Simulation summary

| formula | symmetry | case | functional | remark | result |
|---|---|---|---|---|---|
| AlN (aluminum nitride) | - | defect pair of Be incorporated on the Al sublattice and B incorporated on the Al sublattice, lowest formation energy configuration for each q | r²SCAN | not checked against measurements | Ω_rel at q = 0 -11.3 Å³; slope of the defect formation energy versus biaxial strain in the (001) plane (tensile positive) for charge state 0 203 meV/%; lowest slope of formation energy vs. tensile strain among defect orientations, uniaxial stress along [100], charge 0 38 meV/%; maximum ∂E_form/∂ε over orientations, uniaxial tension along [100] with lateral relaxation, charge state 0 104 meV/% |
| baddeleyite-type hafnium oxide | - | defect pair of Sr incorporated on the Hf sublattice and C incorporated on the O sublattice, lowest formation energy configuration for each q | r²SCAN | not checked against measurements | trace of the relaxation volume tensor for q = -2, EF at the VBM 18.0 Å³; relaxation volume of the defect with charge -2, electron chemical potential at the CBM 16.3 Å³; dΔE_f/dε for (001) in-plane biaxial strain (positive in tension), q = -2, εF = 0 at the VBM -331 meV/%; strain sensitivity of the charged-state formation energy at the VBM, q = -2, uniaxial tensile stress along [100], signed per unit tensile strain -97 meV/% |
| RhSi (rhodium silicide) | Pnma | Rh vacancy (V_Rh) diffusion, self-diffusion, directions indexed in the cell with b the shortest and c the longest axis | r²SCAN | - | relaxation volume in the lowest-energy state -4.1 Å³; V_rel (saddle point) 1.8 Å³ |
| cubic Y2O3 | Ia-3 | Ge on Y's site next to Hf on Y's site, in its lowest form at each charge | DD-r2SCAN | not checked against measurements | trace of the relaxation volume tensor for q = -2, EF at the VBM 4.2 Å³; relaxation volume of the defect with charge -2, electron chemical potential at the CBM -5.2 Å³; lower bound over defect orientations of the formation energy change per unit tensile biaxial strain in the (001) plane, charge -2, Fermi level at VBM -112 meV/%; max. slope of formation energy vs. (001) biaxial tensile strain across orientational variants of the defect, q = -2, EF = VBM 8 meV/%; strain sensitivity of the defect formation energy under [110] uniaxial tensile stress, signed minimum over orientations (q = -2, Fermi level at VBM) -58 meV/%; strain coefficient of the formation energy (tension positive) for uniaxial loading along [110] with free lateral relaxation, most positive over orientations, charge -2, Fermi level at EV 60 meV/% |
| HfZrO4 | Pc | Mg on Hf's site next to Sr on Hf's site, an ordered alloy, in its lowest form at each charge | r²SCAN | not checked against measurements | Ω_rel at q = 0 12.1 Å³; slope of the defect formation energy versus biaxial strain in the (001) plane (tensile positive) for charge state 0 -70 meV/%; formation energy change per unit tensile strain under [100] uniaxial stress, defect charge 0 -8 meV/% |
| alpha-quartz GeO2 | P3121 | interstitial As, in the lowest form on its migration path | HSE | a rival form or path lies close; not checked against measurements | trace of the relaxation volume tensor for q = -1, EF at the VBM 34.2 Å³; relaxation volume of the defect with charge -1, electron chemical potential at the CBM 25.2 Å³ |
| theta-alumina | - | defect pair of an O vacancy and Hf incorporated on the Al sublattice, lowest formation energy configuration for each q | r²SCAN | not checked against measurements | trace of the relaxation volume tensor for q = -1, EF at the VBM 8.3 Å³; relaxation volume of the defect with charge -1, electron chemical potential at the CBM 1.1 Å³; dΔE_f/dε for (001) in-plane biaxial strain (positive in tension), q = -1, εF = 0 at the VBM -247 meV/%; strain sensitivity of the charged-state formation energy at the VBM, q = -1, uniaxial tensile stress along [100], signed per unit tensile strain 0 meV/% |
| rhombohedral lanthanum aluminate | R-3c | Ca incorporated on the La sublattice, lowest formation energy configuration for each q | DD-r2SCAN | rough, as the host's stress is far from linear; not checked against measurements | Ω_rel at q = 0 -1.6 Å³ |
| MgO (magnesium oxide) | - | Re incorporated on the Mg sublattice, lowest formation energy configuration for each q | HSE | not checked against measurements | Ω_rel at q = 0 3.3 Å³ |
| CdTe (cadmium telluride) | - | defect pair of a H interstitial defect and a Cd vacancy, lowest formation energy configuration for each q | HSE | not checked against measurements | trace of the relaxation volume tensor for q = +1, EF at the VBM 12.5 Å³; relaxation volume of the defect with charge +1, electron chemical potential at the CBM 26.2 Å³; lower bound over defect orientations of the formation energy change per unit tensile biaxial strain in the (001) plane, charge +1, Fermi level at VBM -50 meV/%; max. slope of formation energy vs. (001) biaxial tensile strain across orientational variants of the defect, q = +1, EF = VBM 35 meV/%; strain sensitivity of the defect formation energy under [110] uniaxial tensile stress, signed minimum over orientations (q = +1, Fermi level at VBM) -28 meV/%; strain coefficient of the formation energy (tension positive) for uniaxial loading along [110] with free lateral relaxation, most positive over orientations, charge +1, Fermi level at EV 28 meV/% |
| C | Fd-3m | Pd on C's site, in its lowest form at each charge | r²SCAN | the spin is unsure | Ω_rel at q = 0 13.0 Å³; slope of the defect formation energy versus biaxial strain in the (001) plane (tensile positive) for charge state 0 -654 meV/%; lowest slope of formation energy vs. tensile strain among defect orientations, uniaxial stress along [110], charge 0 -371 meV/%; maximum ∂E_form/∂ε over orientations, uniaxial tension along [110] with lateral relaxation, charge state 0 -275 meV/% |
| HfSiO4 (hafnium silicate) | I4_1/amd | defect pair of Ti incorporated on the Hf sublattice and B incorporated on the Si sublattice, lowest formation energy configuration for each q | r²SCAN | the pair may not be bound; not checked against measurements | trace of the relaxation volume tensor for q = -2, EF at the VBM -5.7 Å³; relaxation volume of the defect with charge -2, electron chemical potential at the CBM -13.6 Å³ |
| zinc-blende AlAs | F-43m | interstitial Ag, in the lowest form on its migration path | r²SCAN | a rival form or path lies close; not checked against measurements | trace of the relaxation volume tensor for q = +1, EF at the VBM 13.8 Å³; relaxation volume of the defect with charge +1, electron chemical potential at the CBM 10.7 Å³ |
| 3C-silicon carbide | F-43m | defect pair of O incorporated on the C sublattice and Al incorporated on the Si sublattice, lowest formation energy configuration for each q | HSE | not checked against measurements | trace of the relaxation volume tensor for q = +1, EF at the VBM 1.0 Å³; relaxation volume of the defect with charge +1, electron chemical potential at the CBM 0.6 Å³; dΔE_f/dε for (001) in-plane biaxial strain (positive in tension), q = +1, εF = 0 at the VBM -19 meV/%; strain sensitivity of the defect formation energy under [110] uniaxial tensile stress, signed minimum over orientations (q = +1, Fermi level at VBM) -12 meV/%; strain coefficient of the formation energy (tension positive) for uniaxial loading along [110] with free lateral relaxation, most positive over orientations, charge +1, Fermi level at EV -9 meV/% |
| β-Ga2O3 | C2/m | Zr on Ga's site next to interstitial H, in its lowest form at each charge | HSE | not checked against measurements | Ω_rel at q = 0 12.2 Å³; slope of the defect formation energy versus biaxial strain in the (001) plane (tensile positive) for charge state 0 -238 meV/%; formation energy change per unit tensile strain under [100] uniaxial stress, defect charge 0 -66 meV/% |
| zinc-blende InP | F-43m | In on P's site, in its lowest form at each charge | DD-r2SCAN | the spin is unsure | Ω_rel at q = 0 18.6 Å³; minimum dE_f/dε over defect orientations for biaxial tensile strain in the (001) plane, charge state 0 -100 meV/%; maximum dE_f/dε over defect orientations for biaxial tensile strain in the (001) plane, charge state 0 -63 meV/%; lowest slope of formation energy vs. tensile strain among defect orientations, uniaxial stress along [110], charge 0 -80 meV/%; maximum ∂E_form/∂ε over orientations, uniaxial tension along [110] with lateral relaxation, charge state 0 -19 meV/% |